crystal	symmetry	case	theory	remark	result
PdAsSe	P213	r2SCAN structure	PBEsol	-	average carrier speed at the Fermi level 4.63 ×10⁵ m/s
Al3 Sc1	Pm$\bar{3}$m	L12, pulled along [111], free to relax laterally and in shear	r2SCAN	not checked against measurements	nominal tensile strain at the stress maximum 20 %